Computed values

ordered Hf<sub>0.5</sub>Ti<sub>0.5</sub>GeO<sub>4</sub> (I-4, No. 82) by PBEsol -> volume 9.8 Å³/atom
Y<sub>2</sub>N (R-3m, No. 166) by rVV10 -> density of states within about 0.2 eV of the Fermi level 0.731 states/eV per atom, mean Fermi velocity 3.148 10⁵ m/s
GaAlTe<sub>3</sub> (Cmc2<sub>1</sub>, No. 36) by LDA -> volume 28.3 Å³/atom
NaTe (C2/m, No. 12) by PET-OMAD-S+D3(BJ) (machine-learned potential) -> volume 26.9 Å³/atom
ScNbO<sub>4</sub> (scandium orthoniobate) (C2/m, No. 12), biaxially strained by +1.6% in the (001) plane by HSE06 -> volume 13.9 Å³/atom
Ta<sub>3</sub>NbPt (Cm, No. 8) by r2SCAN+SOC (remark: doubtful: it includes the strain energy of another functional's geometry) -> energy of mixing from Nb4Pt and Ta4Pt in the C2/m structure 7.082 meV/atom
Zr2InN (P63/mmc) by PET-OMAD-S (machine-learned potential) (remark: without LO-TO splitting) -> highest zone-center phonon 518 cm-1
LaPdTe (P-6m2, No. 187) by HSE12 -> elastic constant C13 50.37 GPa, elastic constant C33 98.31 GPa, elastic constant C44 47.16 GPa, Poisson's ratio (Hill average) 0.292, longitudinal speed of sound in a polycrystal 4.122 km/s, transverse speed of sound in a polycrystal 2.233 km/s
Cu<sub>3</sub>Al<sub>5</sub> (P-6m2, No. 187) by rSCAN -> volume 14.0 Å³/atom
Zr4PdLi (P4/mmm) by HSE06 -> theoretical band gap 0.00 eV
NbV2Mo3 (C2/m) by PET-OMAD-S (machine-learned potential) (remark: without LO-TO splitting) -> highest zone-center phonon 270 cm-1
YSc<sub>5</sub>Se<sub>3</sub>S<sub>3</sub> (Cm, No. 8) by PET-OMat-S (machine-learned potential) -> transverse speed of sound in a polycrystal 3.385 km/s, elastic Debye temperature 413.5 K
NbTa<sub>2</sub>C<sub>2</sub> (R-3m, No. 166), lattice fixed to that of NbV<sub>2</sub>C<sub>2</sub> by HSE06 -> theoretical band gap 0.00 eV
MoN (molybdenum mononitride) (P6<sub>3</sub>/mmc, No. 194) by MS2 -> theoretical band gap 0.00 eV [experiment: MoN (phase not stated): band gap 0 eV (a metal, no gap)]
ScCo<sub>2</sub>CSi (Fmm2, No. 42) by PBEsol+DMFT -> largest lasting moment of a d shell in the paramagnet 0.141 μB, largest instantaneous moment of a d shell 1.403 μB, mass enhancement of the quasiparticles 1.230
ordered ZrIn<sub>0.5</sub>Al<sub>0.5</sub> (P4/mmm, No. 123) by HSE06 -> elastic constant C13 66.30 GPa, elastic constant C33 175.2 GPa, elastic constant C44 85.82 GPa, Poisson's ratio (Hill average) 0.258, longitudinal speed of sound in a polycrystal 5.328 km/s, transverse speed of sound in a polycrystal 3.044 km/s
SrO<sub>3</sub> (Aea2, No. 41) by HSE06 -> volume 14.5 Å³/atom
AgAuZnGeTe4 (I-4) by LDA -> volume 28.4 Å³/atom
Be<sub>3</sub>Cd<sub>3</sub>S<sub>5</sub>Se (P3m1, No. 156) by PBEsol -> electron effective mass 0.25 m_e
MgZn3S3Se (Amm2), -1% biaxial strain in the (001) plane by PBEsol0 -> theoretical band gap 3.69 eV
B2AsN (P-4m2), +0.5% biaxial strain in the (001) plane by GFN1-xTB (tight binding) (remark: without LO-TO splitting) -> highest zone-center phonon 850 cm-1
CoNi<sub>3</sub> (R-3m, No. 166), (0001) biaxial strain, ε<sub>∥</sub> = +2.4%, ε<sub>⊥</sub> = 0 by r²SCAN (remark: without LO-TO splitting) -> highest zone-center phonon 282 cm-1
Ga<sub>6</sub>AlSb<sub>7</sub> (R3m, No. 160) by r²SCAN -> lowest optical phonon at the zone centre (negative if imaginary) 27.56 cm⁻¹, mean lattice thermal conductivity at 300 K 31.23 W/(m K), lattice thermal conductivity across the c axis at 300 K 33.79 W/(m K), lattice thermal conductivity along the c axis at 300 K 26.14 W/(m K), mean lattice thermal conductivity at 300 K with a single isotope of each element 31.91 W/(m K)
ordered Sn<sub>0.75</sub>Ge<sub>0.25</sub>S<sub>0.5</sub>Se<sub>1.5</sub> (P3m1, No. 156), biaxially strained by -0.8% in the (0001) plane by r2SCANh -> theoretical smallest direct gap 1.121 eV